individual Cu adatom on a one-atom-thick Co overlayer lattice-matched to its Cu(100) substrate; r2SCAN+rVV10 (remark: not checked against measurements; the added element's arrangement is assumed); minimum activation energy for surface diffusion by hopping: 0.616 eV